Calculated properties

formula	space group	theory	remark	result
Zr3Pt4Sb2As2	I-42m	mBEEF	doubtful: it includes the strain energy of another functional's geometry	enthalpy of formation -1.03 eV per atom
SbB3N4	Cm	PET-OMat-S (machine-learned potential)	-	Voigt–Reuss–Hill shear modulus 97.51 GPa; Young's modulus E in the Hill approximation 237.6 GPa; Hill-averaged Poisson ratio 0.218; longitudinal sound velocity vl (polycrystalline) 7.925 km s⁻¹; polycrystalline shear wave velocity 4.758 km s⁻¹; θD from the mean sound velocity 724.2 K